Simulation summary

| compound | symmetry | functional | VRH shear modulus G [GPa] | Young's modulus (Voigt–Reuss–Hill average) [GPa] | elastic modulus C11 [GPa] | elastic modulus C12 [GPa] | elastic modulus C13 [GPa] | elastic modulus C33 [GPa] |
|---|---|---|---|---|---|---|---|---|
| tetragonal Co3Pt | P4/mmm | MACE-MPA-0 (machine-learned potential) | 107.5 | 277.3 | 406.0 | 79.49 | 176.7 | 298.0 |